{"compound": "[Ta(C2H3O2)(OH)5]- in aqueous media", "system": "octahedral, singlet, ligand bound by 1 carboxyl O; ligand, in any protonation state: acetate", "method": "B3LYP-D4/C-PCM with 12 explicit outer waters", "average Ta–O bond distance for coordinated carboxy groups [Å]": 2.153, "mean Ta–OH bond distance [Å]": 1.980, "number of hydrogen bonds accepted from the solute by outer-shell water molecules": 4, "number of HOH···solute hydrogen bonds from the outer waters": 8}
{"compound": "water-solvated [Ta(CHO2)(OH)4(H2O)] complex", "system": "octahedral, singlet, ligand bound by 1 carboxyl O; ligand, in any protonation state: formate", "method": "B3LYP-D4/C-PCM with 12 explicit outer waters", "average Ta–O bond distance for coordinated carboxy groups [Å]": 2.173, "mean Ta–OH bond distance [Å]": 1.922, "mean bond length ⟨Ta–O_w⟩ [Å]": 2.313, "number of hydrogen bonds accepted from the solute by outer-shell water molecules": 5, "number of HOH···solute hydrogen bonds from the outer waters": 5}